| Compound | Space group | Case | Method | Remark | Result | measured |
|---|---|---|---|---|---|---|
| LuScTa2O8 | P2 | +1.5% biaxial strain in the (100) plane | DFT (PBEsol) | - | mean electron mass 1.74 m_e | - |
| ZnCrF6 | R-3 | - | r2SCAN+rVV10 | - | volume 11.4 Å³/atom | - |
| dibarium trisilicate (Ba2Si3O8) | P2_1 | +1.5% biaxial strain in the (001) plane | r2SCAN+D3(BJ)-ATM | doubtful | hole mass (harmonic mean over directions) 5.102 m_e | - |
| YZnAl | P6_3/mmc | -1.2% biaxial strain in the (0001) plane | SG4 | doubtful: the average over energy may be far from the value at the Fermi level itself, and can even change the other way | density of states within about 0.2 eV of the Fermi level 0.575 states/eV per atom | - |
| Co4ZnSi3 | R3 | - | r2SCAN meta-GGA | - | density of states within about 0.2 eV of the Fermi level 0.239 states/eV per atom; spin polarisation near the Fermi level -29.68 %; largest spin moment on one atom 0.684 μB | - |
| NbFeGa5 | P4/mmm | - | PET-OMat-S (machine-learned potential) | without LO-TO splitting | top optical phonon 291 cm-1 | - |
| AuIn2 | Fm-3m | -1.5% biaxial strain in the (110) plane | r2SCAN meta-GGA | - | density 10.08 g/cm³; mean distance to the nearest neighbour 2.822 Å; shortest distance from In to its first shell of neighbours 2.822 Å; longest distance from In to its first shell of neighbours 2.852 Å; strain normal to the (110) plane 1.884 % | unstrained AuIn2 (Fm-3m): density = 10.3 g/cm³ |
| Be3HgTe4 | P-43m | - | GFN1-xTB (tight binding) | - | bulk modulus 77 GPa | - |
| Zr3Ti2VPd2 | C2 | - | PET-OMat-S (machine-learned potential) | - | volume 18.1 Å³/atom | - |
| CeAg3Sb2 | P-3m1 | - | r2SCAN meta-GGA | - | energy of formation -0.40 eV/atom | - |
| Ca3Hf2S7 | I4/mmm | - | HSE06 hybrid DFT | - | calculated band gap 1.04 eV | - |
| Tl3NaS2 | P-4m2 | - | HLE16 | - | hole mass (harmonic mean over directions) 0.274 m_e | - |